Calculated properties

With r²SCAN, we obtain for a (001) slab of Sc3GeS2 [I4/mmm] (remark: on (001), next to Sc) an energy barrier for dissociating gaseous H2 on the surface (r²SCAN) of 1.56 eV, a r2SCAN activation energy for dissociation of adsorbed H2 of 1.68 eV, an ETS for H2 dissociation in r2SCAN of 1.56 eV and an EFS(H2 dissociation, adjacent fragments, r²SCAN) of 1.25 eV. Calculations on the (111) surface of C54 TiSi2 [Fddd] with r²SCAN (remark: on (111), nearest to Ti) yield an energy barrier for dissociating gaseous H2 on the surface (r²SCAN) of 0.16 eV. With r²SCAN, we obtain for a (101) slab of Ba3GeO5 [P4/ncc] (remark: on (101), next to Ba and O) an energy barrier for dissociating gaseous H2 on the surface (r²SCAN) of 0.09 eV, a r2SCAN activation energy for dissociation of adsorbed H2 of 0.23 eV, an ETS for H2 dissociation in r2SCAN of 0.09 eV and an EFS(H2 dissociation, adjacent fragments, r²SCAN) of -1.04 eV. Calculations on the (001) surface of YNi6Si6 [P-4b2] with r²SCAN (remark: on (001), next to Si and Y) yield an energy barrier for dissociating gaseous H2 on the surface (r²SCAN) of 0.62 eV, a r2SCAN activation energy for dissociation of adsorbed H2 of 0.81 eV, an ETS for H2 dissociation in r2SCAN of 0.62 eV and an EFS(H2 dissociation, adjacent fragments, r²SCAN) of 0.53 eV. With the study of a molecule's splitting in DFT (r²SCAN, on a path from the gas that only a learned potential relaxed), we obtain for a (011) slab of Rh4GaGeAs2 [Pm] (remark: on the As side of (011)) an energy barrier for dissociating gaseous H2 on the surface (r²SCAN) of 0 eV. With r²SCAN, we obtain for a (100) slab of MoRe16OsAs42 [Cm] (remark: on the second side of (100), with the saddle 0.45 eV below the gas) an energy barrier for dissociating gaseous H2 on the surface (r²SCAN) of 0 eV. Calculations on a (131) slab of YRhGe2 [Cmcm] with r²SCAN (remark: on (131), nearest to Rh) yield an energy barrier for dissociating gaseous H2 on the surface (r²SCAN) of 0.13 eV. Calculations on the (100) surface of LaCoGe3 [I4mm] with r²SCAN (remark: on (100), nearest to Co) yield an energy barrier for dissociating gaseous H2 on the surface (r²SCAN) of 0.09 eV. Calculations on a (130) slab of barium zinc oxide [Cmcm] with r²SCAN (remark: on (130), nearest to O and Zn) yield an energy barrier for dissociating gaseous H2 on the surface (r²SCAN) of 0.36 eV, a r2SCAN activation energy for dissociation of adsorbed H2 of 0.53 eV and an ETS for H2 dissociation in r2SCAN of 0.36 eV. With r²SCAN, we obtain for a (010) slab of AuGaTe2 [Pmc2_1] (remark: on (010), next to Au) an energy barrier for dissociating gaseous H2 on the surface (r²SCAN) of 0.94 eV, an ETS for H2 dissociation in r2SCAN of 0.94 eV and an EFS(H2 dissociation, adjacent fragments, r²SCAN) of 0.78 eV. With the study of a molecule's splitting in DFT (r²SCAN, on a path from the gas that only a learned potential relaxed), we obtain for a (211) slab of MoRe2As7 [I4/mmm] (remark: on (211)) an energy barrier for dissociating gaseous H2 on the surface (r²SCAN) of 0 eV.